Calculated properties

O-decorated regular Ge-Ge bond near the GeO₂/Ge(001) interface, depth in Ge = 1.1 Å, relative to interface 1 by HSE (remark: one site in one model; shallow levels aren't counted) => stable charge across the gap of Ge 0.00 e
elementary step Zr(C₂H₅)I₃(ads) + H(ads) → ZrI₃(ads) + C₂H₆(ads) on D023-ZrAl₃(110) (Al termination) by optB88-vdW//rev-vdW-DF2 (remark: this method puts whole depositions too far uphill) => reaction energy (each species adsorbed separately) 0.06 eV
Re-substituted 2H-MoS₂ (P63/mmc, 4.17% of Mo replaced, N_Re = 7.7×10²⁰ cm⁻³), layered bulk crystal, periodic neutral dopants, pristine r2SCAN+rVV10 cell, no SOC by HSE06 on r2SCAN+rVV10 geometries (remark: not checked against measurements) => Fermi level above the conduction band edge (undoped host with as many electrons in rigid bands) 0.083 eV, density of states at the Fermi level (undoped host with as many electrons in rigid bands) 1.2e+22 per eV per cm³
amorphous In-Zn-O with In:Zn = 2:1, In atom (with a share of the trapped electrons; neighbours O at 2.13, 2.27, 2.28, 2.34 and 2.43 Å; nearest metal In at 2.88 Å; 1.66 Å from the defect) at an O vacancy (charge 0; the missing O was bonded to 3 In; nearest metals In at 1.3 Å, In at 1.7 Å, In at 3.4 Å, Zn at 3.5 Å and In at 3.5 Å) by HSE06 ΔSCF on r2SCAN geometries (remark: not checked against measurements; a learned potential made the glass; the structure isn't a minimum in HSE06; it may ionize in a larger cell; includes a lasting rearrangement of the glass) => core-level In 3d binding-energy shift (relative to its element's mean in the defect-free film) -0.68 eV
wurtzite AlN (P63mc), Hf on Al's site next to Li on Al's site, in its lowest form at each charge by HSE (remark: not checked against measurements) => transition level above valence band (0/-1) 1.27 eV, pressure coefficient of the transition level's height above the valence band (0/-1) -5 meV/GPa, pressure coefficient of the transition level's depth below the conduction band (0/-1) 48 meV/GPa
gas-phase dissociative ionization e⁻ + BCpMe2 → BCpMe + CH3⁺ + 2 e⁻ by ωB97M-V//ωB97X-D3(BJ) (remark: not checked against measurements) => thermochemical threshold energy at 0 K 13.81 eV
hydroxylated m-HfO₂(001) surface at a bridging OH coverage of 7.6 nm⁻², band of the bend of OH bonded to two Hf (the 3rd highest in wavenumber of 5 such; 3 modes per cell) at the reacting site before the step O-H* + HfCl4 → O-HfCl3* + HCl, supercell cross-section 1.1 nm² by rev-vdW-DF2 (remark: such values missed their lab check in r2SCAN+rVV10; less sure, as it couples to atoms that were held) => harmonic wavenumber (intensity-weighted mean) 628 cm-1
amorphous In-Ga oxide (In:Ga = 1:5), O atom (bonded to 2 In and 2 Ga; 3.36 Å from the defect) at an O vacancy holding one H (charge +1; as H on metal; the missing O was bonded to 1 In and 2 Ga; nearest metals Ga at 1.7 Å, In at 2.1 Å, Ga at 2.3 Å, Ga at 3.2 Å and Ga at 3.4 Å) by LAK on r2SCAN geometries (remark: such values missed their lab check; a learned potential made the glass) => quadrupole coupling C_Q of ¹⁷O 2.68 MHz